Computed values

* SiH3SiH2SiH2 on the Ni/Si-terminated (111) facet of NiSi after preadsorption of 1.9 Cp rings per nm², simulation cell of 1.54 nm² in the surface plane: RPBE//rev-vdW-DF2 (remark: the same calculation in rev-vdW-DF2 missed its lab check on clean surfaces; the clean surface's cell may differ in width) shift in adsorption energy vs. the clean surface (positive if weaker) 0.01 eV
* zirconium orthosilicate in I4_1/amd, #141, K interstitial (K_i): DD-RSH-CAM (remark: this charge state isn't settled) K–O nearest-neighbour bond length for charge -1 2.19 Å
* fluorosilicate glass (SiOF) with 7% F (modelled as Si36F8O68), one H2O molecule: rev-vdW-DF2 on r2SCAN+rVV10 geometries (remark: not checked against measurements; the glass is a bond-switching model) E_sol (most stable site, vs. free gas, < 0 if bound, median of 5 cells) -0.42 eV
* In-Ga-Zn oxide (amorphous, 1:1:4 metal atomic ratio), O atom (bonded to 1 Ga and 3 Zn; 2.92 Å from the defect) at an O vacancy (charge 0; the missing O was bonded to 2 Ga and 1 Zn; nearest metals Ga at 1.4 Å, Ga at 1.6 Å, Zn at 1.7 Å, Ga at 3.1 Å and Ga at 3.5 Å): HSE06 on r2SCAN geometries (remark: such values missed their lab check; a learned potential made the glass) NQCC C_Q for ¹⁷O -2.70 MHz
* freestanding (100)-oriented brookite (Pbca) TiO2 film 6 cation layers thick, planes indexed using lattice constants 9.2, 5.4, 5.1 Å, after adsorption of 1 HF on each face of the 28 Å² cell: r2SCAN on r2SCAN+rVV10 geometries (remark: not checked against measurements; sensitive to the arrangement of H) abs(E_vac(top face) − E_vac(bottom face)) 0.00 eV
* amorphous Ga-Zn oxide (Ga:Zn = 1:5), Zn atom (bonded to 4 O at 1.93 to 2.04 Å) (the higher in coupling of 2 such), defect-free, quenched sample 2: r2SCAN (remark: such values missed their lab check; a learned potential made the glass) zinc-67 quadrupolar coupling C_Q 22.6 MHz, asymmetry η_Q of the quadrupole coupling tensor 0.55
* polar Pca2₁ ZrO2 with cation-site fractions of 6.25% Al and 6.25% Ta, cell and ions relaxed to zero stress, single Zr28Al2Ta2O64 SQS cell, single-domain state, 1 along the long axis, 3 along P measured from the fluorite phase: PBEsol (remark: not checked against measurements) piezoelectric charge coefficient (d33) -2.4 pm/V, piezoelectric charge coefficient (d31) -5.4 pm/V, piezoelectric charge coefficient (d32) -2.8 pm/V, piezoelectric charge coefficient (d15) -5.4 pm/V, piezoelectric charge coefficient (d24) 11.7 pm/V, substrate-clamped piezoelectric response d33,f along c -4.76 pm/V
* elementary step HCOOH* → CHOH* + O* on F-covered Ir(111) with 11.6 preadsorbed F atoms per nm², simulation cell of 1.03 nm² in the surface plane: harmonic transition-state theory on optB88-vdW//rev-vdW-DF2 (remark: the same calculation in rev-vdW-DF2 missed its lab check on clean surfaces' barriers; any barrier to entering the layer is left out) decadic logarithm of the reactive sticking coefficient at 300 °C in the absence of blocking by the layer -5.5
* fully strained (unrelaxed in-plane) epitaxial Ag layer on Pt(100), 3-layer film: r2SCAN+rVV10 work function 4.34 eV, shortest interfacial bond length to substrate Pt 2.86 Å, q_Bader per atom (first layer) 0.13 e, absolute Hirshfeld spin moment per atom of the top layer 0.00 μB, E_d − E_F of the surface layer -4.42 eV
* the reaction SiH* → H* + Si* on Si/Ti-terminated C54-TiSi2(131) (axes a < b < c): harmonic transition-state theory on RPBE//rev-vdW-DF2 decadic logarithm of the forward rate coefficient in s⁻¹ at 200 °C 11.6, decadic logarithm of the forward rate coefficient in s⁻¹ at 300 °C 11.9, decadic logarithm of the forward rate coefficient in s⁻¹ at 400 °C 12.1, log10 of the reverse rate constant in s⁻¹ at 300 °C, per site at unit coverages 11.4
* amorphous Si2N2O with 1.7 NH2, 3.4 OH and 3.4 NH per nm², reaction N-H* + Ru(tmm)(CO)3 → N-Ru(CO)3(tmm·H)* (Ru(tmm)(CO)3 = tricarbonyl(trimethylenemethane)ruthenium), 1.18 nm² cell: rev-vdW-DF2//r2SCAN+rVV10 (remark: not checked against measurements; its edge-sharing tetrahedra may be unusually reactive; one patch of a glass that a learned potential made; the slab has a lower form) reaction energy from the separated reactants to the adsorbed products 0.28 eV
* gas-phase dissociative electron attachment e⁻ + BHEt → BH + C2H5⁻: CCSD(T)//ωB97X-D3(BJ) (remark: not checked against measurements) thermochemical threshold at 0 K 3.52 eV